Ag2Sb2MnSe6 [C2/c] by PBEsol+DMFT → long-time d-shell moment in the paramagnet (maximum over sites) 4.202 Bohr magnetons, largest instantaneous d-shell magnetic moment 4.285 Bohr magnetons
Zn3V2O8 (zinc orthovanadate) [R-3m], (0001) plane strained biaxially by -2% by PBEsol+DMFT → long-time d-shell moment in the paramagnet (maximum over sites) 0.000 Bohr magnetons, largest instantaneous d-shell magnetic moment 1.480 Bohr magnetons
MnTe5F [P-1] by PBEsol+DMFT → long-time d-shell moment in the paramagnet (maximum over sites) 4.410 Bohr magnetons, largest instantaneous d-shell magnetic moment 4.466 Bohr magnetons
iron germanide Fe5Ge2 [Ibam], (001) plane strained biaxially by +2% by PBEsol+DMFT → long-time d-shell moment in the paramagnet (maximum over sites) 1.990 Bohr magnetons, largest instantaneous d-shell magnetic moment 2.410 Bohr magnetons
Pt-Ni compound Pt5Ni2 [I4/mmm], uniaxial strain ∥ [110]: +0.5% by PBEsol+DMFT → long-time d-shell moment in the paramagnet (maximum over sites) 0.347 Bohr magnetons, largest instantaneous d-shell magnetic moment 1.042 Bohr magnetons, effective mass enhancement 1.415
scandium titanium carbide Sc3TiC2 [P63/mmc], under 6 GPa pressure by PBEsol+DMFT → long-time d-shell moment in the paramagnet (maximum over sites) 1.867 Bohr magnetons, largest instantaneous d-shell magnetic moment 2.351 Bohr magnetons, effective mass enhancement 2.239
hafnium zirconium vanadium selenide HfZrVSe6 [R3] by PBEsol+DMFT → long-time d-shell moment in the paramagnet (maximum over sites) 1.368 Bohr magnetons, largest instantaneous d-shell magnetic moment 2.103 Bohr magnetons, effective mass enhancement 2.197
MgTi2O4 [Cmcm] by PBEsol+DMFT → long-time d-shell moment in the paramagnet (maximum over sites) 0.200 Bohr magnetons, largest instantaneous d-shell magnetic moment 1.341 Bohr magnetons, effective mass enhancement 1.432
HgMnTe2 [P3m1], on the lattice of HgZnTe2 by PBEsol+DMFT → long-time d-shell moment in the paramagnet (maximum over sites) 4.248 Bohr magnetons, largest instantaneous d-shell magnetic moment 4.306 Bohr magnetons
MnPd3Zn4 [P4/mmm], +2% biaxial strain in the (001) plane by PBEsol+DMFT → long-time d-shell moment in the paramagnet (maximum over sites) 3.095 Bohr magnetons, largest instantaneous d-shell magnetic moment 3.292 Bohr magnetons
RbRhS2 [R-3m] by PBEsol+DMFT → long-time d-shell moment in the paramagnet (maximum over sites) 0.033 Bohr magnetons, largest instantaneous d-shell magnetic moment 1.163 Bohr magnetons
Cu-Co compound CuCo7 [P-6m2] by PBEsol+DMFT → long-time d-shell moment in the paramagnet (maximum over sites) 0.853 Bohr magnetons, largest instantaneous d-shell magnetic moment 1.627 Bohr magnetons, effective mass enhancement 2.414
silver chromium manganese selenide AgCr4MnSe8 [F-43m], (001) plane strained biaxially by -1.6% by PBEsol+DMFT → long-time d-shell moment in the paramagnet (maximum over sites) 4.218 Bohr magnetons, largest instantaneous d-shell magnetic moment 4.297 Bohr magnetons
Ti-Ni-Pt compound TiNi2Pt [P4/mmm], (001) plane strained biaxially by +3% by PBEsol+DMFT → long-time d-shell moment in the paramagnet (maximum over sites) 0.100 Bohr magnetons, largest instantaneous d-shell magnetic moment 1.593 Bohr magnetons, effective mass enhancement 1.244
tungsten hafnium vanadium nitride W2HfVN4 [R3m] by PBEsol+DMFT → long-time d-shell moment in the paramagnet (maximum over sites) 0.500 Bohr magnetons, largest instantaneous d-shell magnetic moment 1.768 Bohr magnetons, effective mass enhancement 1.351
Mn7S2Te5 [R3m] by PBEsol+DMFT → long-time d-shell moment in the paramagnet (maximum over sites) 4.840 Bohr magnetons, largest instantaneous d-shell magnetic moment 4.857 Bohr magnetons
Ni2FeAl [Fm-3m] by PBEsol+DMFT → long-time d-shell moment in the paramagnet (maximum over sites) 2.424 Bohr magnetons, largest instantaneous d-shell magnetic moment 2.649 Bohr magnetons
Hf4Nb4Mo [I4/mmm], on the lattice of Ta4Nb4Mo by PBEsol+DMFT → long-time d-shell moment in the paramagnet (maximum over sites) 0.144 Bohr magnetons, largest instantaneous d-shell magnetic moment 1.739 Bohr magnetons, effective mass enhancement 1.071
L12 TiPd3 [Pm-3m], (111) plane strained biaxially by -3% by PBEsol+DMFT → long-time d-shell moment in the paramagnet (maximum over sites) 0.170 Bohr magnetons, largest instantaneous d-shell magnetic moment 1.598 Bohr magnetons, effective mass enhancement 1.205
Mn-Fe-Ni compound Mn2Fe3Ni2 [I4mm] by PBEsol+DMFT → long-time d-shell moment in the paramagnet (maximum over sites) 1.602 Bohr magnetons, largest instantaneous d-shell magnetic moment 2.302 Bohr magnetons, effective mass enhancement 2.394
D022 trinickel aluminide by PBEsol+DMFT → long-time d-shell moment in the paramagnet (maximum over sites) 0.204 Bohr magnetons, largest instantaneous d-shell magnetic moment 1.012 Bohr magnetons, effective mass enhancement 1.645
Co-Pd-Ni compound Co2Pd3Ni2 [R3m] by PBEsol+DMFT → long-time d-shell moment in the paramagnet (maximum over sites) 1.846 Bohr magnetons, largest instantaneous d-shell magnetic moment 1.987 Bohr magnetons
manganese iron cobalt nitride Mn2FeCoN4 [I-4] by PBEsol+DMFT → long-time d-shell moment in the paramagnet (maximum over sites) 0.810 Bohr magnetons, largest instantaneous d-shell magnetic moment 2.089 Bohr magnetons, effective mass enhancement 1.786
CoPtCu5 [R3m] by PBEsol+DMFT → long-time d-shell moment in the paramagnet (maximum over sites) 1.251 Bohr magnetons, largest instantaneous d-shell magnetic moment 1.781 Bohr magnetons, effective mass enhancement 2.955
Rb3RhH6 [Fm-3m], at 3 GPa by PBEsol+DMFT → long-time d-shell moment in the paramagnet (maximum over sites) 0.000 Bohr magnetons, largest instantaneous d-shell magnetic moment 1.034 Bohr magnetons
Heusler MnCo2Si, (001) plane strained biaxially by +1.2% by PBEsol+DMFT → long-time d-shell moment in the paramagnet (maximum over sites) 3.278 Bohr magnetons, largest instantaneous d-shell magnetic moment 3.482 Bohr magnetons
strontium titanium hydride SrTiH4 [R-3m], under 4 GPa pressure by PBEsol+DMFT → long-time d-shell moment in the paramagnet (maximum over sites) 0.510 Bohr magnetons, largest instantaneous d-shell magnetic moment 1.754 Bohr magnetons, effective mass enhancement 1.570
Co-Cu-In compound CoCu3In2 [Cm] by PBEsol+DMFT → long-time d-shell moment in the paramagnet (maximum over sites) 0.703 Bohr magnetons, largest instantaneous d-shell magnetic moment 1.492 Bohr magnetons, effective mass enhancement 1.869
sudburyite (palladium antimonide) [P63/mmc] by PBEsol+DMFT → long-time d-shell moment in the paramagnet (maximum over sites) 0.026 Bohr magnetons, largest instantaneous d-shell magnetic moment 0.727 Bohr magnetons, effective mass enhancement 1.016
Pt3AgRu4 [P2/m] by PBEsol+DMFT → long-time d-shell moment in the paramagnet (maximum over sites) 0.235 Bohr magnetons, largest instantaneous d-shell magnetic moment 1.617 Bohr magnetons, effective mass enhancement 1.192
Zr6MnSn2 [P-62m], at 2 GPa by PBEsol+DMFT → long-time d-shell moment in the paramagnet (maximum over sites) 0.427 Bohr magnetons, largest instantaneous d-shell magnetic moment 2.039 Bohr magnetons, effective mass enhancement 1.087
Cu-Co compound CuCo5 [Cmmm] by PBEsol+DMFT → long-time d-shell moment in the paramagnet (maximum over sites) 1.259 Bohr magnetons, largest instantaneous d-shell magnetic moment 1.734 Bohr magnetons, effective mass enhancement 3.039